DFT results

Compound	Symmetry	Theory	Remark	Highest zone-center phonon [cm⁻¹]
VPdGa	P63/mmc	DFT (PBEsol)	not the ground state; doubtful; without LO-TO splitting	243